Crystal & Space group & Case & experimental value & Functional & Remark & Result \\
\hline
Cl/Si(100)-(2×1) with Cl-Si-Si-Cl dimers & - & etch step (*O)2(*SiCl)SiCl → the surface without it + SiCl2(g) (SiCl2 leaving, with its neighbour's Cl; O inserted in two of its back bonds), in-plane cell area of 1.18 nm² & - & rev-vdW-DF2//r2SCAN+rVV10 & r2SCAN+rVV10 missed its lab check on desorption; for the first to leave a perfect terrace; other bonds change too & energy of reaction to form the isolated products 3.03 eV \\
cubic AlN & No. 216 & - & a = 4.365 Å (zincblende (B3), X-ray powder diffraction) & r2SCAN meta-GGA & - & a-axis length 4.367 Å \\
hydroxylated ($\bar{1}$11) face of monoclinic-phase ZrO$_{2}$ bearing 4.5 bridging OH groups per square nanometer & - & C atom (in C6H17N2OZr; bonded to 3 H and N; one of 2 alike) of the adsorbed product of the step O-Zr(NEtMe)3* + H2O → O-Zr(NEtMe)2(OH)* + HNEtMe (earlier: Zr(NEtMe)4 binds at O-H and loses NEtMe as HNEtMe), 0.75 nm⁻² coverage & - & r2SCAN ΔSCF on r2SCAN+rVV10 geometries & not checked against measurements; the product may have lower forms & shift in C 1s binding energy from C bonded to 3 H and N in gas-phase Zr(NEtMe)4 (mean over 4 atoms) -0.61 eV; initial-state part of the C 1s shift (relative to C bonded to 3 H and N in gaseous Zr(NEtMe)4, a mean over 4 such atoms) 0.43 eV; final-state (screening) part of the C 1s shift (relative to C bonded to 3 H and N in gaseous Zr(NEtMe)4, a mean over 4 such atoms) -1.04 eV \\
β-Si3N4(0001) with 6.0 NH2 and 6.0 NH per nm² & - & reaction N-H* + B(NMe2)3 → N-B(NMe2)2* + HNMe2 (first ligand exchange), 1.50 nm² cell & - & HSE06-D3(BJ)//r2SCAN+rVV10 & not checked against measurements & initial-state adsorption energy ΔE$_{ads}$ (negative if energetically favourable) -0.77 eV; energy of reaction ΔE$_{r}$ (reactants and products both separated) -0.12 eV; reaction energy from isolated reactants to adsorbed products (before desorption) -0.46 eV; desorption energy of the gas-phase product 0.35 eV \\
wurtzite GaN & No. 186 & complex of a Ca-for-Ga substitution and an interstitial F atom, charge -2, atom: Ca with 1 F at 2.08 Å and 4 N at 2.23 to 2.34 Å, part of the defect & - & HSE06 ΔSCF on r2SCAN geometries & such values missed their lab check, which had only other elements & Ca 2p core-level binding energy shift relative to substitutional Ca on the Ga site in charge state -1 -0.41 eV \\
amorphous In-Ga-Zn-O (In:Ga:Zn = 2:1:3) & - & In atom (neighbours O at 2.06, 2.08, 2.16, 2.25 and 2.40 Å; nearest metal Zn at 3.23 Å; 2.36 Å from the defect) at interstitial H (charge +1; as a hydroxyl; nearest metals In at 2.4 Å, Zn at 2.4 Å, Zn at 2.5 Å, Zn at 2.6 Å and Zn at 2.7 Å) & - & HSE06 ΔSCF on r2SCAN geometries & not checked against measurements; a learned potential made the glass; without the cell's charged background, about 0.2 eV higher per unit of positive charge & In 3d core-level binding energy shift relative to the In average in the defect-free film 0.69 eV \\
clean (100)-oriented TiN surface & - & C atom (in C5H5Ni; bonded to H, 2 C and Ni; one of 5 alike) of reacted NiCp2 (split into C5H5Ni (on N) and C5H5 (on Ti)), 0.86 nm⁻² coverage & - & RPBE ΔSCF on r2SCAN+rVV10 geometries & not checked against measurements; other products may be lower & C 1s BE shift from C with 4 bonded H neighbors in CH$_{4}$ vapor (WF of the adsorbate-free surface added) -3.37 eV \\
initially bare Ag(111), after adsorbing 13.9 O per nm² & - & reaction H2O(g) → O(surface) + H2(g), 0.86 nm² cell & - & RPBE//r2SCAN+rVV10 & r2SCAN+rVV10 missed its lab check; a rebuilt layer, which a real surface needn't reach & average ΔE of reaction over the coverage range from zero to the present coverage 2.37 eV \\
elementary step CH$_{3}$CH$_{2}$OH* → CH$_{2}$CH$_{2}$OH* + H* on PF$_{3}$-covered Ru(0001) with 2.9 preadsorbed PF$_{3}$ per nm² & - & A = 1.02 nm² & - & RPBE//rev-vdW-DF2 & any barrier to entering the layer is left out & E$_{TS}$ − E(gas-phase reactant) 0.94 eV \\
amorphous In-Ga-Zn oxide (In:Ga:Zn = 4:1:1) & - & O atom (bonded to 2 In and 1 Ga; to 2 In, 1 Ga and 1 Zn without the defect; 2.37 Å from the defect) at an O vacancy (charge +2; the missing O was bonded to 4 In; nearest metals In at 2.2 Å, In at 2.4 Å, In at 2.5 Å, In at 2.7 Å and In at 3.6 Å) & - & LAK on r2SCAN geometries & such values missed their lab check; a learned potential made the glass & ¹⁷O quadrupolar coupling constant C_Q 4.85 MHz \\
diffusion of the pair of substitutional S and a vacancy on Ni sites along the Σ5 (310)[001] symmetric tilt grain boundary in fluorite NiSi2 & - & - & - & RPBE & not checked against measurements; a path might leave an antisite behind; the defect's lowest form includes an antisite, and might come apart; a lower path may exist & migration barrier along the easiest direction, referenced to bulk 0.34 eV; migration barrier in the easiest direction minus the bulk's, plus the segregation energy -2.09 eV \\
alpha-quartz SiO$_{2}$ & No. 154 & complex of a S-for-O substitution and an interstitial Na atom, charge 0, spin 1/2, about C1 symmetry, nucleus: Na with 5 O at 2.17 to 2.59 Å and 1 S at 2.69 Å, part of the defect, 2.85 Å from the atom with the most spin & - & HSE06 hybrid DFT & the isotropic part lacks core polarization & isotropic ²³Na HFCC 4.31 MHz; anisotropic ²³Na hyperfine constant b (A∥ = a + 2b) 0.38 MHz \\